Computed values

We ran r²SCAN + SOC on trigonal calcium magnesium zinc fluoride (CaMgZnF$_6$) (space group P$\bar{3}$1c, No. 163) and found that its spin-orbit-induced spin splitting in the valence band is 0.00 meV, its VB spin-splitting coefficient α is 0.00 eV Å, its conduction band spin-splitting energy is 0.00 meV and its conduction band spin splitting parameter α$_c$ is 0.00 eV Å.

We ran DFT-HSE06 on orthorhombic intermetallic CrFeRu$_2$ (space group Amm2, No. 38) and found that its calculated band-gap energy is 0.0 eV.

We ran r²SCAN+rVV10 on tetragonal Li$_3$SbSe$_4$ (space group I$\bar{4}$2m, No. 121) and found that its hole effective mass in the ab plane is 1.3 m_0 and its hole effective mass along the c axis is 1.0 m_0.

When tetragonal intermetallic Ca$_2$Au$_4$Zn$_3$Ga (space group P$\bar{4}$m2, No. 115) is calculated with DFT-r2SCAN, the calculated band gap including spin-orbit coupling is 0.00 eV.

When cubic Ni$_3$B$_7$O$_{13}$Cl is calculated with r²SCAN+U, the nickel electric field gradient (V$_{zz}$) is 14.7 ×10²¹ V/m², the η$_Q$(Ni) is 0.00, the absolute value of the nuclear quadrupole coupling constant of nickel is 57.5 MHz, the Ni NQR frequency ν$_{NQR}$ (highest line) is 28.7 MHz, the chlorine electric field gradient (V$_{zz}$) is -0.02 ×10²¹ V/m² and the η$_Q$(Cl) is 0.00.

We ran r²SCAN+U+rVV10 on monoclinic Cr(NH$_3$)$_4$ICl$_2$ (space group C2/m, No. 12) and found that its nearest-neighbour N–H distance is 1.02 angstrom, its nearest-neighbour Cr–N distance is 2.08 angstrom, its nearest-neighbour Cr–Cl distance is 2.34 angstrom and its nearest-neighbour H–I distance is 2.74 angstrom.

We ran r²SCAN shifted to the HSE06 gap on Li2NbO2N (space group C2/c) and found that its principal refractive index at 589 nm (axis inclined 33° to c) is 2.32, its index of refraction along b at a wavelength of 589 nm is 2.55 and its index of refraction at 589 nm along a principal axis tilted 55° from a is 3.43.

We ran r²SCAN+rVV10 shifted to the HSE06 gap on triclinic C$_9$H$_{18}$N$_2$O$_3$S (space group P$\bar{1}$, No. 2) and found that its optical absorption edge at 1 μm⁻¹ (direct transitions only) is 6.29 eV, its calculated absorption onset energy minus bandgap is 0.41 eV, its optical absorption edge at 10 μm⁻¹ (direct transitions only) is 6.36 eV, its optical absorption coefficient for vertical transitions at a wavelength of 589 nm is 0.00 per μm and its η$_{max}$ of an ideal 0.5 μm thick solar cell (direct transitions only) is 0.0 %.

We ran r²SCAN+rVV10 on rhombohedral silver bismuth selenide (Ag$_3$BiSe$_3$) (space group R3c, No. 161) and found that its average volume per atom is 24 Å³ per atom.

We ran DFT-r2SCAN on TiVCo (space group Amm2) and found that its unscreened plasma energy of the conduction electrons is 1.76 eV, its minimum principal-axis bare plasma energy ħω_p,min is 1.53 eV, its energy of the lowest plasmon mode is 10.07 eV, its solar absorptivity of the opaque material is 37 %, its light transmittance τ$_v$ of a 10 nm layer is 15 % and its width of the hyperbolic region is 0.00 eV.

When tetragonal intermetallic LuTi$_2$Ga$_4$ (space group I4/mmm, No. 139) is calculated with DFT-r2SCAN, the elastic stiffness constant C$_{11}$ is 196 GPa, the elastic stiffness constant C$_{12}$ is 87.9 GPa, the elastic stiffness constant C$_{13}$ is 53.8 GPa, the elastic stiffness constant C$_{33}$ is 176 GPa, the elastic stiffness constant C$_{44}$ is 54.9 GPa and the elastic stiffness constant C$_{66}$ is 104 GPa.

We ran DFT-r2SCAN on monoclinic bismuth tantalum oxide (Bi$_4$Ta$_3$O$_{14}$) (space group C2/c, No. 15) and found that its per-atom electron population of the occupied Bi(6s) states is 1.7, its centre of gravity of the occupied Bi 6s states with respect to the Fermi energy is -8.16 eV, its per-atom electron population of the occupied Bi(6p) states is 1.2, its centre of gravity of the occupied Bi 6p states with respect to the Fermi energy is -4.01 eV, its per-atom electron population of the occupied Ta(5d) states is 2.3 and its centre of gravity of the occupied Ta 5d states with respect to the Fermi energy is -4.15 eV.